Fe3Ti2Sb2(11-20) slab (R3m, No. 160), 8.3 Å thick layer | MACE-MPA-0 (machine-learned potential) | E_surf: 1.4 J m⁻²